Simulation summary

We ran r2SCAN on an O interstitial in InAl<sub>3</sub>As<sub>4</sub> (P-43m) (atomically ordered alloy) and found that its oxygen Bader net charge at a total defect charge of 0 is -1.46 e and its oxygen Bader net charge at a total defect charge of -2 is -1.76 e.